PdAgZn2 [No. 123] | r2SCAN meta-GGA | maximum ρλ over the transport axes 8.23 ×10⁻¹⁶ Ω m²
Ag2SnSe2 [R-3m] | r2SCAN meta-GGA | maximum ρλ over the transport axes 126 ×10⁻¹⁶ Ω m²
Rb10Au4S [No. 166] | r2SCAN meta-GGA | maximum ρλ over the transport axes 158 ×10⁻¹⁶ Ω m² | current spin polarisation P -7 %
Sr2Pd5Sb2 [No. 123] | r2SCAN meta-GGA | maximum ρλ over the transport axes 17.0 ×10⁻¹⁶ Ω m²